Simulation summary

RPBE//rev-vdW-DF2 run on cleavage of adsorbed SiH₂Cl₂ to adsorbed SiH₂Cl plus adsorbed Cl on Ru/Si-terminated CsCl-type RuSi(110) precovered to 2.1 tmm per nm², 0.97 nm² cell, tmm: trimethylenemethane (remark: not checked against measurements; the surface itself rearranges; the layer rearranges into a higher form than its reference, and a lower one may exist; an adsorbed state may be short-lived; it may split as it lands) finished: reaction energy (each species adsorbed separately) = -0.66 eV
HSE06 on r2SCAN+rVV10 geometries run on a free-standing (100) film of 6 cation layers cut from non-polar orthorhombic (Pbcn) Hf0.5Zr0.5O2, indexed on a 4.9 × 5.7 × 5.2 Å cell, Hf and Zr in alternate planes, with 1 HF taken up on each face per 30 Å² cell (remark: not checked against measurements; sensitive to the arrangement of H; the k-mesh can miss a band edge) finished: electron affinity (from the bulk band edge, mean of both faces) = 2.75 eV
PBEsol ΔSCF on HSE06 geometries run on nitrided SiO₂ film on a 4H-SiC(112̄0) substrate, Si atom (bonded to 4 C at 1.85 to 1.96 Å; 3.0 Å from the defect's centre; 5.3 Å into the 4H-SiC from the other interface) at interstitial H (charge +1; 7.3 Å into the 4H-SiC from the interface) in a stack (remark: atoms' shifts narrowly missed their lab check; one small model of the interface; the frozen core made Si's shifts 12% too large in test molecules) finished: core-level Si 2p binding-energy shift (relative to the same atom without the defect) = 0.95 eV, initial-state part of the Si 2p shift (relative to the same atom without the defect) = 0.97 eV, final-state (screening) part of the Si 2p shift (relative to the same atom without the defect) = -0.02 eV
rev-vdW-DF2//r2SCAN+rVV10 run on O₃ on fluorinated rutile GeO₂(110) (5.6 terminal F and 5.6 bridging F per nm²), coverage 0.93 per nm², intact (remark: not checked against measurements; depends on the slab's thickness) finished: adsorption energy (negative if bound) = -0.20 eV